First-principles data

1. Ge2NpRh2 (I4/mmm): optB86b-vdW total magnetic moment per atom 0.83 μB/atom
2. BiCo2GaNb2 (I-42d): MACE-MPA-0 (machine-learned potential) (remark: without LO-TO splitting) highest-frequency Γ mode without LO–TO splitting 253 1/cm